First-principles data

Q: What does r2SCAN+rVV10 give for ZnAl₂Te₄(100) [I4̄] with a ZrTe(101̄0) [P6̄m2] overlayer (remark: this method failed a lab check: work of separation)?
A: The work of separation is 0.15 J/m².

Task: estimate the r2SCAN meta-GGA result for N in place of Si at the interface of TiSi(010) on Si(110) (1.59×10¹⁴ per cm²) (remark: another sort of site lies lower; a nearly equal site gives another shift; the contact is strongly strained; an idealized interface; this method failed its lab check).
Answer: segregation energy (from the interior of Si) -2.19 eV, segregation energy (from the interior of TiSi) -1.60 eV and partition energy (inside TiSi less inside Si) -0.59 eV

Task: estimate the dielectric-dependent PBE0 result for a Mg₀.₇Si₀.₃O₁.₃ gate dielectric on Si (remark: a learned potential made the glass; this method failed its lab check).
Answer: theoretical insulator gap 7.026 eV

Q: What does r2SCAN with hybrid band edges give for a Ti₀.₉Ga₀.₁O₁.₉₅ gate dielectric on 4H-SiC (remark: a learned potential made the glass)?
A: The hole barrier is 1.964 eV.

Task: estimate the r2SCAN+rVV10 result for InGaN₂(010) [Pmc2₁] [wurtzite (10-10)] with a Ru(101̄1) [P6₃/mmc] overlayer (remark: this method failed a lab check: work of separation).
Answer: work of separation 2.90 J/m²

Q: What does r2SCAN+rVV10 with HSE06 band edges give for HfB₂(112̄0) [P6/mmm] on NaInS₂(101̄4) [R3̄m] (remark: this method failed a lab check: a barrier's change between two metals on one substrate)?
A: The electron barrier is 0.32 eV and the hole barrier is 2.49 eV.

Task: estimate the r2SCAN+rVV10 result for Rb₂PtC₂(101̄0) [P3̄m1] with a HfSiS(001) [P4/nmm] overlayer (remark: this method failed a lab check: work of separation).
Answer: work of separation 0.42 J/m²

Task: estimate the r2SCAN meta-GGA result for crystalline Nb₃Be on HfO₂, with 7 interfacial O atoms per nm² (remark: a learned potential made the glass).
Answer: work function of the parted electrode 4.739 eV and unrelaxed work of separation 3.066 J/m²

Task: estimate the r2SCAN+rVV10 with HSE06 band edges result for NbSb₂(001) [C2/m] on Gd₃NbO₇(100) [Cmcm] (remark: this method failed a lab check: a barrier's change between two metals on one substrate; 4f levels left out).
Answer: electron barrier 0.35 eV and hole barrier 3.91 eV

Q: What does r2SCAN+rVV10 with HSE06 band edges give for Cu(001) on AlN(10−10) (wurtzite structure)?
A: The electron barrier is 3.09 eV.

Q: What does r2SCAN+rVV10 give for the Ca(111)/rock salt-structured ZrC(110) interface?
A: The spacing is 1.99 Å.

Task: estimate the r2SCAN+rVV10 result for the Cd(0001)/In₂O₃(0001) (corundum type) interface.
Answer: spacing 1.94 Å

Q: What does HSE06 hybrid DFT give for interstitial oxygen segregated at the WSi₂(110)/Si(001) interface (1.12×10¹⁴ atoms/cm²) (remark: another sort of site lies lower; an idealized interface; the same calculation in r2SCAN failed its lab check)?
A: The segregation energy (from the interior of Si) is -0.67 eV, the segregation energy (from the interior of WSi2) is -4.48 eV, the partition energy (inside WSi2 less inside Si) is 3.81 eV and the shift of the electron barrier (doped less clean) is 0.03 eV.

Task: estimate the dielectric-dependent PBE0 result for amorphous Sn0.8Hf0.2O2 on 4H-SiC (remark: a learned potential made the glass).
Answer: theoretical insulator gap 3.603 eV

Task: estimate the r2SCAN+rVV10 result for I4/mcm Mo5Si3(101) on R-3m Sr3P2O8(0001).
Answer: shortest distance across 2.22 Å and interface dipole 3.28 eV

Task: estimate the r2SCAN+rVV10 with HSE06 band edges result for R-3c Zr3O(10-11) on Pnma LaScO3(100) (remark: this method failed a lab check: a barrier's change between two metals on one substrate).
Answer: electron barrier 1.51 eV and hole barrier 4.33 eV

Task: estimate the r2SCAN+rVV10 with HSE06 band edges result for Ibam Ba2ZnAs2(010) on F-43m HoAuSn(100) (remark: 4f levels left out).
Answer: valence offset (film less substrate) -0.99 eV and conduction offset (film less substrate) 0.09 eV

Q: What does r2SCAN+rVV10 with HSE06 band edges give for a CdS(110) [F4̄3m]/ThOS(001) [P4/nmm] stack?
A: The valence offset (film less substrate) is 0.08 eV and the conduction offset (film less substrate) is 0.35 eV.

Q: What does r2SCAN meta-GGA give for the GaN(101̄0)/YPt₂ interface?
A: The interface energy is 0.76 J/m².

Task: estimate the r2SCAN+rVV10 with HSE06 band edges result for a MgF₂(101) [P4₂/mnm]/CuGaTe₂(110) [I4̄2d] stack.
Answer: valence offset (film less substrate) -5.79 eV and conduction offset (film less substrate) 2.64 eV

Q: What does r2SCAN+rVV10 give for Bi₁₂GeO₂₀(110) [I23] with a Cu(110) [Fm3̄m] overlayer?
A: The shortest distance across is 2.00 Å and the interface dipole is 0.60 eV.

Q: What does r2SCAN with HSE06 band edges give for the Si(001)/Ni₂Si interface, with S segregation (remark: this method failed its lab check)?
A: The electron barrier is 0.41 eV and the hole barrier is 0.71 eV.

Q: What does HSE06 + SOC give for the AlₓGa₁₋ₓN (x = 0.4375)/In₀.₁₈₇₅Al₀.₃₇₅Ga₀.₄₃₇₅N interface, (0001) orientation, at the in-plane lattice constant of GaN?
A: The electron barrier from the first layer into the second is -0.584 eV, the theoretical first layer's gap is 4.003 eV and the theoretical second layer's gap is 3.201 eV.

Task: estimate the r2SCAN+rVV10 result for TiW(100) [Fd3̄m] [bcc (100)] with a LiPd(0001) [P6̄m2] overlayer.
Answer: work of separation 4.04 J/m², shortest distance across 2.49 Å and contact potential 1.42 eV